Calculated properties

DFT-LDA predicts that PbS2 (R-3m) has a DOS near E_F (about ±0.2 eV) of 0.519 states/eV per atom. optB86b-vdW gives InAu2Sb (R-3m) (uniaxial [1-100] strain of +2.4%) a DOS near E_F (about ±0.2 eV) of 0.455 states/eV per atom, an average v_F of 10.42 10⁵ m/s and an applied uniaxial stress (σ > 0 for tension) of -0.572 GPa. r2SCAN+rVV10 gives CaPtCu2 (R3m) a DOS near E_F (about ±0.2 eV) of 0.351 states/eV per atom and an average v_F of 6.767 10⁵ m/s. DFT-LDA gives PdPt2Sb2 (R-3m) a DOS near E_F (about ±0.2 eV) of 0.376 states/eV per atom. MS0 predicts that Ge3Te (P4/mmm) (remark: doubtful) has a DOS near E_F (about ±0.2 eV) of 0.464 states/eV per atom and an average v_F of 8.364 10⁵ m/s. DFT (PBEsol) predicts that TaPt2 (Immm) (shear strain of +1.2% between the [100] and [010] directions) has a DOS near E_F (about ±0.2 eV) of 0.507 states/eV per atom, an average v_F of 6.217 10⁵ m/s, an energy difference ΔE with respect to the unstrained lattice of 1.143 meV atom⁻¹ and a shear stress component of 1.968 GPa. DFT (r2SCAN) predicts that RuCo2Ni2 (R-3m) has a DOS near E_F (about ±0.2 eV) of 1.050 states/eV per atom, an electron spin polarization in an energy window around E_F of -35.78 % and a maximum atom-resolved spin moment of 1.952 μB. hybrid DFT (HSE06) gives Li3Tl (Fm-3m) (at 4.5 GPa) a DOS near E_F (about ±0.2 eV) of 0.306 states/eV per atom and an average v_F of 10.52 10⁵ m/s. rVV10 gives SnPtS3Te (P3m1) a DOS near E_F (about ±0.2 eV) of 0.441 states/eV per atom. vdW-DF2 gives Fe3Ni4Ge (P4/mmm) (at 8 GPa) a DOS near E_F (about ±0.2 eV) of 0.723 states/eV per atom, an electron spin polarization in an energy window around E_F of -50.19 % and a maximum atom-resolved spin moment of 2.619 μB. r2SCAN+SOC predicts that tungsten digermanide (I4/mmm) (uniaxial [100] strain of +1.5%) has a DOS near E_F (about ±0.2 eV) of 0.211 states/eV per atom, an average v_F of 4.446 10⁵ m/s, an energy difference ΔE with respect to the unstrained lattice of 3.040 meV atom⁻¹ and an applied uniaxial stress (σ > 0 for tension) of 4.343 GPa. rev-vdW-DF2 gives Nb3Ru2Cu (P4/mmm) a DOS near E_F (about ±0.2 eV) of 0.974 states/eV per atom. vdW-DF3-opt2 predicts that Ti2Ni2Ga (Cmmm) has a DOS near E_F (about ±0.2 eV) of 0.905 states/eV per atom. MS1 gives Hf2VS2Se4 (P3m1) a DOS near E_F (about ±0.2 eV) of 0.217 states/eV per atom, an electron spin polarization in an energy window around E_F of 69.35 % and a maximum atom-resolved spin moment of 1.484 μB. AM05 gives TaWGeSi3 (P4mm) (+0.8% equibiaxial strain in (100)) a DOS near E_F (about ±0.2 eV) of 0.236 states/eV per atom. TM predicts that CdTaN2 (I41/amd) has a DOS near E_F (about ±0.2 eV) of 0.469 states/eV per atom.